Calculated properties

With HSE, we obtain for LiPbMnCl6 in P-31c a sizes of the largest moments within atomic spheres (Mn) of 4.04 μB. Calculations on K6ZnF12 in R-3 with HSE yield a sizes of the largest moments within atomic spheres (F) of 0.49 μB and a sizes of the largest moments within atomic spheres (Zn) of 0.29 μB. Calculations on Ba3YPd2O9 in P63/mmc with HSE yield a sizes of the largest moments within atomic spheres (Pd) of 0.18 μB and a sizes of the largest moments within atomic spheres (O) of 0.14 μB. Calculations on CuMn3O8 in R-3m with HSE yield a sizes of the largest moments within atomic spheres (Mn) of 2.82 μB, a sizes of the largest moments within atomic spheres (Cu) of 0.57 μB and a sizes of the largest moments within atomic spheres (O) of 0.21 μB. Calculations on PbCo(PO4)2 in C2/m with HSE yield a sizes of the largest moments within atomic spheres (Co) of 2.60 μB. Calculations on AcTi4S8 in R-3m with HSE yield a sizes of the largest moments within atomic spheres (Ti) of 0.64 μB. Calculations on Rb3Li2AgF9 in P-3m1 with HSE yield a sizes of the largest moments within atomic spheres (Ag) of 0.43 μB and a sizes of the largest moments within atomic spheres (F) of 0.16 μB. With HSE, we obtain for Mg3Cr3O8 in R-3m a sizes of the largest moments within atomic spheres (Cr) of 2.56 μB. Calculations on LiV3Cl8 in R-3m with HSE yield a sizes of the largest moments within atomic spheres (V) of 2.56 μB. Calculations on Tl2VIBr5 in Imm2 with HSE yield a sizes of the largest moments within atomic spheres (V) of 1.05 μB. Calculations on Ag2CuBr6 in P2_1/c with HSE yield a sizes of the largest moments within atomic spheres (Cu) of 0.56 μB. With HSE, we obtain for Cs2RbCaF6 in Fm-3m a sizes of the largest moments within atomic spheres (F) of 0.18 μB.